| Compound | Symmetry | System | Method | Remark | Result | experiment |
|---|---|---|---|---|---|---|
| (100)-oriented high-pressure UO3 surface | - | thickness t = 7.8 Å | r²SCAN+rVV10 | - | calculated energy band gap 1.84 eV | bulk UO3 (phase not stated): band gap 2.3 eV |
| Cs2Ni3S4 | Fmmm | - | HISS | - | calculated direct gap E_g,dir 3.411 eV | - |
| NbW5Mo4 | P4/mmm | (110) surface, 6.7 Å film | r²SCAN+SOC | - | density of states N(E) averaged over approximately E_F ± 0.2 eV 0.888 states/eV per atom | - |
| Mo2SSe2Te | P-6m2 | neutral sulfur vacancy (V_S), simulation box of 36 atoms | PBEsol+DMFT | - | max. long-lived d moment (PM state) 0.408 Bohr magnetons; maximum instantaneous local moment of a d shell 1.821 Bohr magnetons | - |
| (311)-oriented gamma′-Ni3Al surface | - | thickness t = 4.2 Å | MACE-MPA-0 (machine-learned potential) | - | specific surface energy 2.36 J m-2 | - |
| (110)-oriented TiTa2C2 surface | C2/c | thickness t = 13.3 Å | HSE06 | doubtful: it includes the strain energy of another functional's geometry | specific surface energy 3.57 J m-2 | - |
| Ba2IrPt3Ge4 | P-4m2 | neutral platinum vacancy (V_Pt) (4-fold site), simulation box of 30 atoms | PBEsol | - | density of states N(E) averaged over approximately E_F ± 0.4 eV 0.528 states/eV per atom | - |
| (110)-oriented Sr2AgZn surface | P4/mmm | thickness t = 8.2 Å | HSE12 | - | work function φ 2.69 eV | - |